First-principles data

double hexagonal close-packed lanthanum, at the r2SCAN equilibrium geometry by PBEsol + Boltzmann transport with a constant mean free path (remark: not checked against measurements; the structure isn't fully relaxed; the lattice has imaginary phonons at 295 K in one or more functionals) → transverse orbital magnetoresistance Δρ/ρ at Bλ = 100 T nm (averaged over three axes) 4.5 %, transverse orbital magnetoresistance Δρ/ρ at Bλ = 1000 T nm (averaged over three axes) 72 %, relative resistivity change from orbital motion in a longitudinal magnetic field, averaged over three axes at Bℓ = 100 T nm 2.5 %, relative resistivity change from orbital motion in a longitudinal magnetic field, averaged over three axes at Bℓ = 1000 T nm 34 %
gaseous MgF, name: magnesium monofluoride by ωB97M-V without VV10//ωB97X-D3(BJ) (remark: not checked against measurements) → mean static electronic polarisability 7.19 Å^3
gaseous RhMe3, name: trimethylrhodium by r2SCAN-D4//ωB97X-D3(BJ) (remark: not checked against measurements) → vertical ionization energy 7.84 eV, adiabatic ionisation potential (AIP) 7.63 eV, electron affinity (adiabatic) 0.33 eV, anion VDE 1.61 eV
aqueous conversion of [ScF2(H2O)4]⁺ (octahedral, singlet) to [ScF2(H2O)5]⁺ (pentagonal bipyramidal, singlet), mass-balanced with liquid-phase water by r2SCAN-D4/SMD//B3LYP-D4 with no outer waters (remark: not checked against measurements) → Gibbs energy change under standard-state conditions at 25 °C 14.8 kJ mol⁻¹